First-principles data

We ran r²SCAN on Pt2Si [I4/mmm, no. 139] (+2% uniaxial strain along [001]) (remark: without LO-TO splitting) and found that its highest optical phonon frequency at Γ is 327 cm-1.
We ran PET-MAD-S 1.6 (machine-learned potential) on InYKCsCl6 [R3, no. 146] (remark: without LO-TO splitting) and found that its highest optical phonon frequency at Γ is 267 cm-1.
We ran MACE-MPA-0 (machine-learned potential) on Ga2InSbAs4 [Pmm2, no. 25] (remark: without LO-TO splitting) and found that its highest optical phonon frequency at Γ is 232 cm-1.
When Zr2VB4 [Immm] is calculated with PET-OMAD-S (machine-learned potential) (remark: without LO-TO splitting), the highest optical phonon frequency at Γ is 898 cm-1.